Calculated properties

Q: What does r2SCAN meta-GGA give for KSbF6 (space group R-3m)?
A: The crystallographic density Dx is 3.69 g/cc and the energy above the convex hull of competing phases is 5 meV per atom.
Experiment gives KSbF6 (cubic, Ia-3) a density of 3.457 g/cm³.

Q: What does optB86b-vdW give for Ba2 Cl2 Hf2 O5 (space group I4/mmm, #139)?
A: The net magnetization is 0.00 μB/atom.

Task: estimate the r2SCAN meta-GGA result for Ge1 Na2 O6 Re1 (space group P21/c, #14).
Answer: largest atom-resolved magnetic moment 0.44 μ_B, saturation magnetization 0.11 T, magnitude of the spin polarisation P at the Fermi energy 100 % and energetic preference for ferromagnetism over the lowest-lying alternative ordering 10 meV per magnetic atom

Q: What does r2SCAN meta-GGA give for Au2 Ca1 Lu1 Si2 (space group P-6m2, #187) (nonmagnetic calculation)?
A: The shear modulus μ is 50 GPa and the elastic modulus (E) is 124 GPa.